Calculated properties

Calculations on N on O's site next to a vacancy of O in alpha-Al2O3 (R-3c) (charge +2, spin 1/2, about C1 symmetry) with PBEsol on HSE06 geometries yield a net spin on all the Al atoms of 0.03 electrons, a net spin on all the N atoms of 0.74 electrons and a net spin on all the O atoms of 0.23 electrons.

With DD-PBE0 on HSE06 geometries, we obtain for P(Al) in AlN (aluminum nitride) (spin-1/2 center with charge -1, near-Cs symmetry) (remark: this charge is never the stable one) a net spin on all the Al atoms of 0.14 electrons, a net spin on all the N atoms of 0.36 electrons and a net spin on all the P atoms of 0.50 electrons.